| crystal | system | theory | remark | result |
|---|---|---|---|---|
| 3C-SiC (F-43m) at a substitutional O doping level of 7.6×10²⁰/cm³ (1.56% of Si sites) | ordered neutral dopants, lattice constants fixed at pristine r2SCAN values, dopant site symmetry mm2, SOC neglected | LAK on r2SCAN geometries | not checked against measurements | computed mean energy of the lowest majority-spin impurity band in the gap (above the valence band edge) 0.15 eV; computed bottom of the lowest majority-spin impurity band in the gap (above the valence band edge) 0.04 eV; computed top of the lowest majority-spin impurity band in the gap (above the valence band edge) 0.25 eV; filling of the lowest majority-spin impurity band in the gap 100 %; share on O of the lowest majority-spin impurity band in the gap 16 %; share on O's neighbors of the lowest majority-spin impurity band in the gap 41 % |
| 2H-MoS2 (P63/mmc) with Br on 1% of the S sites (3.7×10²⁰ cm⁻³) | bulk layered crystal, periodic array of neutral dopants, at the undoped r2SCAN+rVV10 lattice, site symmetry m, no spin-orbit coupling | TASK on r2SCAN+rVV10 geometries | not checked against measurements; another form is close in energy, and other methods may prefer it | computed mean energy of the lowest majority-spin impurity band in the gap (above the valence band edge) 0.83 eV; computed bottom of the lowest majority-spin impurity band in the gap (above the valence band edge) 0.80 eV; computed top of the lowest majority-spin impurity band in the gap (above the valence band edge) 0.85 eV; filling of the lowest majority-spin impurity band in the gap 100 %; share on Br of the lowest majority-spin impurity band in the gap 10 %; share on Br's neighbors of the lowest majority-spin impurity band in the gap 61 % |